We ran r2SCAN+U on thortveitite (Sc2Si2O7) and found that its magnetic moment is 0.00 μB/atom.